DFT results

## Na3Ge5TaO14 in P321, (10-11)-oriented surface, another cut
r2SCAN results
remark: may be polar
surface energy per unit area: 1.16 J/m²

## Ba12V4O19 in C2/m, (110)-oriented surface
r2SCAN results
surface energy per unit area: 0.61 J/m²

## Ta2NbO3 in P4/mmm, (111)-oriented surface
r2SCAN results
surface energy per unit area: 2.36 J/m²

## Gd16Si8O37 in P1, (100)-oriented surface
r2SCAN results
surface energy per unit area: 0.92 J/m²

## LiGdHg16Be2Se20 in P-4, (102) surface
r²SCAN+rVV10 results
remark: perhaps lowered by a distortion
surface energy per unit area: 0.37 J/m²

## TiMoC2 in P63/mmc, (20-23) surface
r2SCAN results
surface energy per unit area: 3.01 J/m²

## zincblende CuI, (110)-oriented surface
r²SCAN+rVV10 results
surface energy per unit area: 0.27 J/m²

## SbTe2 in P63mc, (0001)-oriented surface
r²SCAN+D4 results
surface energy per unit area: 0.15 J/m²